Simulation summary

Task: estimate the optB88-vdW result for Al on the B site in hR24-WB₃ (substituted fraction x = 1/24) (remark: doubtful: it includes the strain energy of another functional's geometry).
Answer: substitution energy 3.48 eV

Task: estimate the WC result for the (001) face of TaHf₄N₄ in I4/m, no. 87 (9.1 Å thick layer) (remark: doubtful: it includes the strain energy of another functional's geometry).
Answer: surface energy 1.98 J/m²

Q: What does r²SCAN give for Ga₂AuMg₂ in C2/m, no. 12?
A: The density of states within about 0.4 eV of the Fermi level is 0.285 states/eV per atom.

Q: What does rev-vdW-DF2 give for a film, in (100) orientation, of Zn₃Pt (≈8-Å-thick layer) (remark: doubtful)?
A: The density of states within about 0.2 eV of the Fermi level is 0.252 states/eV per atom.

Q: What does r2SCAN+SOC give for InPd₂Tm₂ in P4/mbm, no. 127?
A: The magnetic moment is 0.63 μB per atom.

Task: estimate the evGW0@r2SCAN result for the (110) face of AlNaSe₂ in I4̄2d, no. 122 (7.0 Å thick layer).
Answer: computed band gap 5.29 eV

Task: estimate the r²SCAN result for the (110) face of Ir₅Ta₄Hf in P4/mmm, no. 123 (6.1 Å thick layer).
Answer: computed band gap 0.00 eV

Q: What does GGA-PBEsol give for the (100) face of KH₂NiPO₅ in Pmn2₁, no. 31 (8.3 Å thick layer)?
A: The surface energy is 0.48 J/m².

Task: estimate the BLYP result for the (112̄0) face of Y₃Sb₂Te in P3̄m1, no. 164 (8.6 Å thick layer).
Answer: density of states within about 0.2 eV of the Fermi level 0.527 states/eV per atom

Task: estimate the HSE result for the (101̄0) face of CrAuTe₂ in R3̄m, no. 166 (4.6 Å thick layer).
Answer: computed band gap 0.00 eV

Task: estimate the HSE result for CoNbHfSi₂ in C2/m, no. 12 (remark: doubtful: it includes the strain energy of another functional's geometry).
Answer: formation energy -0.72 eV per atom

Task: estimate the HSE result for Se on the P site (3-fold site) in InCdCsP₂ in C2/m, no. 12 (substituted fraction x = 1/12) (remark: doubtful).
Answer: substitution energy -0.60 eV